Computed values

crystal	space group	theory	density of states at the Fermi level [per eV per atom]
orthorhombic Ti$_{3}$TaZn$_{2}$	#47	r2SCAN	0.74
monoclinic Ag$_{2}$CuNpO$_{6}$	#12	r2SCAN+U	0.27